Compound; Symmetry; Method; Result
tetragonal BaCuLaO4; I4mm; r²SCAN; "per-axis rms displacement of Ba atoms from equilibrium at 0 K 0.033 Å; per-axis rms displacement of La atoms from equilibrium at 0 K 0.033 Å; per-axis rms displacement of Cu atoms from equilibrium at 0 K 0.037 Å; per-axis rms displacement of O atoms from equilibrium at 0 K 0.061 Å"
triclinic AlInSe3TeZn; P1; r²SCAN+rVV10; "per-axis rms displacement of Zn atoms from equilibrium at 0 K 0.050 Å; per-axis rms displacement of In atoms from equilibrium at 0 K 0.042 Å; per-axis rms displacement of Al atoms from equilibrium at 0 K 0.053 Å; per-axis rms displacement of Te atoms from equilibrium at 0 K 0.040 Å; per-axis rms displacement of Se atoms from equilibrium at 0 K 0.045 Å"
rhombohedral Cd4SeTe3; R3m; r²SCAN+rVV10; "per-axis rms displacement of Cd atoms from equilibrium at 0 K 0.049 Å; per-axis rms displacement of Te atoms from equilibrium at 0 K 0.044 Å; per-axis rms displacement of Se atoms from equilibrium at 0 K 0.047 Å"
triclinic F6FeNb; P-1; r²SCAN+U; "per-axis rms displacement of Fe atoms from equilibrium at 0 K 0.046 Å; per-axis rms displacement of Nb atoms from equilibrium at 0 K 0.038 Å; per-axis rms displacement of F atoms from equilibrium at 0 K 0.071 Å"
tetragonal Ag2BGaS4; I-4; r²SCAN; "per-axis rms displacement of Ag atoms from equilibrium at 0 K 0.052 Å; per-axis rms displacement of Ga atoms from equilibrium at 0 K 0.043 Å; per-axis rms displacement of B atoms from equilibrium at 0 K 0.060 Å; per-axis rms displacement of S atoms from equilibrium at 0 K 0.050 Å"
Cu2HgSnTe2Se2; C2; r²SCAN+rVV10; "per-axis rms displacement of Cu atoms from equilibrium at 0 K 0.054 Å; per-axis rms displacement of Hg atoms from equilibrium at 0 K 0.045 Å; per-axis rms displacement of Sn atoms from equilibrium at 0 K 0.040 Å; per-axis rms displacement of Te atoms from equilibrium at 0 K 0.040 Å; per-axis rms displacement of Se atoms from equilibrium at 0 K 0.044 Å"
rhombohedral BiCaO3; R3; r²SCAN; per-axis rms displacement of O atoms from equilibrium at 0 K 0.060 Å
orthorhombic IrMgO4; Pnc2; r²SCAN; "per-axis rms displacement of Mg atoms from equilibrium at 0 K 0.050 Å; per-axis rms displacement of Ir atoms from equilibrium at 0 K 0.024 Å; per-axis rms displacement of O atoms from equilibrium at 0 K 0.052 Å"